DFT results

Pd<sub>2</sub>SO [Fmmm]
functional: PET-OMAD-S (machine-learned potential)
bulk modulus: 123 GPa

LaPtCu<sub>4</sub> [F-43m]
functional: HSE06
bulk modulus: 112 GPa

RbRhSe<sub>2</sub> [R3m]
functional: PET-OMAD-S (machine-learned potential)
bulk modulus: 58 GPa

tetragonal Mo2Si8TiW [P4/mmm]
functional: PET-OMat-S (machine-learned potential)
bulk modulus: 184 GPa

Cs<sub>4</sub>Sr<sub>4</sub>P<sub>2</sub>BiAs [I4mm]
functional: PET-OMat-S (machine-learned potential)
bulk modulus: 16 GPa

ScZrRuCo [F-43m]
functional: PET-OMat-S (machine-learned potential)
bulk modulus: 144 GPa

Ta8Co2SiGe [P422]
functional: HSE06
bulk modulus: 234 GPa

Cu<sub>2</sub>Hg<sub>2</sub>In<sub>2</sub>TeS<sub>5</sub> [P1]
functional: MACE-MPA-0 (machine-learned potential)
bulk modulus: 51 GPa

ordered Ge<sub>1.5</sub>Sn<sub>1.5</sub>C [Cm]
functional: PBEsol
bulk modulus: 81 GPa

MgLaMn2Al [I-4m2]
functional: r2SCAN
remark: doubtful: it relaxed to a cell whose proportions differ from the given one's by over 8%
bulk modulus: 48 GPa

Hf<sub>2</sub>Cr<sub>3</sub>Pt [R-3m]
functional: HSE06
bulk modulus: 216 GPa

TiNb<sub>2</sub>Ru<sub>3</sub> [P4/mmm]
functional: PET-OMAD-S (machine-learned potential)
bulk modulus: 230 GPa